rev-vdW-DF2 run on CH3C(CH3)NCHCH2 adsorbed on Al-terminated Ni2Al3(10-11) (remark: this method missed its lab check on binding energies) finished: adsorption Gibbs free energy ΔG_ads(T, p) at T = 200 °C and p = 10 Pa, harmonic approximation = -1.30 eV, adsorption Gibbs free energy ΔG_ads(T, p) at T = 300 °C and p = 10 Pa, harmonic approximation = -0.98 eV, adsorption Gibbs free energy ΔG_ads(T, p) at T = 400 °C and p = 10 Pa, harmonic approximation = -0.65 eV
optB88-vdW//rev-vdW-DF2 run on HCN adsorbed on Rh(100) (remark: the same calculation in rev-vdW-DF2 missed its lab check on binding energies) finished: adsorption Gibbs free energy ΔG_ads(T, p) at T = 200 °C and p = 10 Pa, harmonic approximation = -0.84 eV, adsorption Gibbs free energy ΔG_ads(T, p) at T = 300 °C and p = 10 Pa, harmonic approximation = -0.58 eV, adsorption Gibbs free energy ΔG_ads(T, p) at T = 400 °C and p = 10 Pa, harmonic approximation = -0.32 eV
rev-vdW-DF2 run on atomic Cl adsorbate/RuAl(110) (mixed Al/Ru termination) (remark: this method missed its lab check on binding energies) finished: adsorption Gibbs free energy ΔG_ads(T, p) at T = 200 °C and p = 10 Pa, harmonic approximation = -2.70 eV, adsorption Gibbs free energy ΔG_ads(T, p) at T = 300 °C and p = 10 Pa, harmonic approximation = -2.49 eV, adsorption Gibbs free energy ΔG_ads(T, p) at T = 400 °C and p = 10 Pa, harmonic approximation = -2.29 eV
optB88-vdW//rev-vdW-DF2 run on NiCp(NO) adsorbed on Al-terminated NiAl(100) (remark: the same calculation in rev-vdW-DF2 missed its lab check on binding energies; an adsorbate's ring lies on the surface, and has nearly left its metal) finished: adsorption Gibbs free energy ΔG_ads(T, p) at T = 200 °C and p = 10 Pa, harmonic approximation = -2.73 eV, adsorption Gibbs free energy ΔG_ads(T, p) at T = 300 °C and p = 10 Pa, harmonic approximation = -2.44 eV, adsorption Gibbs free energy ΔG_ads(T, p) at T = 400 °C and p = 10 Pa, harmonic approximation = -2.15 eV
optB88-vdW//rev-vdW-DF2 run on cyclopentadiene/Ir(100) adsorption system (remark: the same calculation in rev-vdW-DF2 missed its lab check on binding energies) finished: adsorption Gibbs free energy ΔG_ads(T, p) at T = 200 °C and p = 10 Pa, harmonic approximation = -1.49 eV, adsorption Gibbs free energy ΔG_ads(T, p) at T = 300 °C and p = 10 Pa, harmonic approximation = -1.20 eV, adsorption Gibbs free energy ΔG_ads(T, p) at T = 400 °C and p = 10 Pa, harmonic approximation = -0.91 eV
rev-vdW-DF2 run on Zr(CH3O)(MeCp)2(CH3) adsorbed on Si-terminated ZrSi2(021) (axes c < a < b) (remark: this method missed its lab check on binding energies) finished: adsorption Gibbs free energy ΔG_ads(T, p) at T = 200 °C and p = 10 Pa, harmonic approximation = 0.14 eV, adsorption Gibbs free energy ΔG_ads(T, p) at T = 300 °C and p = 10 Pa, harmonic approximation = 0.46 eV, adsorption Gibbs free energy ΔG_ads(T, p) at T = 400 °C and p = 10 Pa, harmonic approximation = 0.77 eV
r2SCAN+rVV10//rev-vdW-DF2 run on Cu(P(CH3)3)Cp adsorbed on Al/Cu-terminated θ-CuAl2(101) (remark: the same calculation in rev-vdW-DF2 missed its lab check on binding energies; a bond is so stretched that an adsorbate may be little more than its pieces; some starts fell apart, so it may be short-lived) finished: adsorption Gibbs free energy ΔG_ads(T, p) at T = 200 °C and p = 10 Pa, harmonic approximation = -0.54 eV, adsorption Gibbs free energy ΔG_ads(T, p) at T = 300 °C and p = 10 Pa, harmonic approximation = -0.26 eV, adsorption Gibbs free energy ΔG_ads(T, p) at T = 400 °C and p = 10 Pa, harmonic approximation = 0.01 eV
optB88-vdW//rev-vdW-DF2 run on adsorbed CO on the silicon-terminated (210) surface of HfSi (indexed with b < c < a) (remark: the same calculation in rev-vdW-DF2 missed its lab check on binding energies) finished: adsorption Gibbs free energy ΔG_ads(T, p) at T = 200 °C and p = 10 Pa, harmonic approximation = -0.19 eV, adsorption Gibbs free energy ΔG_ads(T, p) at T = 300 °C and p = 10 Pa, harmonic approximation = 0.05 eV, adsorption Gibbs free energy ΔG_ads(T, p) at T = 400 °C and p = 10 Pa, harmonic approximation = 0.30 eV
RPBE//rev-vdW-DF2 run on Al(N(CH3)2)2Cl adsorbed on Al-terminated D0₂₃-ZrAl3(110) (remark: the same calculation in rev-vdW-DF2 missed its lab check on binding energies) finished: adsorption Gibbs free energy ΔG_ads(T, p) at T = 200 °C and p = 10 Pa, harmonic approximation = 0.08 eV, adsorption Gibbs free energy ΔG_ads(T, p) at T = 300 °C and p = 10 Pa, harmonic approximation = 0.40 eV, adsorption Gibbs free energy ΔG_ads(T, p) at T = 400 °C and p = 10 Pa, harmonic approximation = 0.71 eV
rev-vdW-DF2 run on HfF4(ads) on HfN(100) with Hf/N termination (remark: this method missed its lab check on binding energies) finished: adsorption Gibbs free energy ΔG_ads(T, p) at T = 200 °C and p = 10 Pa, harmonic approximation = -1.89 eV, adsorption Gibbs free energy ΔG_ads(T, p) at T = 300 °C and p = 10 Pa, harmonic approximation = -1.63 eV, adsorption Gibbs free energy ΔG_ads(T, p) at T = 400 °C and p = 10 Pa, harmonic approximation = -1.36 eV
optB88-vdW//rev-vdW-DF2 run on Ti(N(CH3)2)2Cl2 adsorbed on Si/Ti-terminated Ti5Si3(0001) (remark: the same calculation in rev-vdW-DF2 missed its lab check on binding energies) finished: adsorption Gibbs free energy ΔG_ads(T, p) at T = 200 °C and p = 10 Pa, harmonic approximation = -1.76 eV, adsorption Gibbs free energy ΔG_ads(T, p) at T = 300 °C and p = 10 Pa, harmonic approximation = -1.41 eV, adsorption Gibbs free energy ΔG_ads(T, p) at T = 400 °C and p = 10 Pa, harmonic approximation = -1.07 eV
rev-vdW-DF2 run on adsorbed SiBr2 on Sc–Si-terminated ScSi(010) (lattice constants ordered c < a < b) (remark: this method missed its lab check on binding energies) finished: adsorption Gibbs free energy ΔG_ads(T, p) at T = 200 °C and p = 10 Pa, harmonic approximation = -2.13 eV, adsorption Gibbs free energy ΔG_ads(T, p) at T = 300 °C and p = 10 Pa, harmonic approximation = -1.88 eV, adsorption Gibbs free energy ΔG_ads(T, p) at T = 400 °C and p = 10 Pa, harmonic approximation = -1.63 eV